Simulation summary

[LDA] NbWS3Te (P3m1), +1.6% biaxial strain in the (0001) plane, other dimensions held: theoretical band gap = 0.00 eV
[vdW-DF-cx] ordered GaTe0.25Se0.75 (#156), -1.2% uniaxial strain along [11-20]: theoretical band gap = 0.55 eV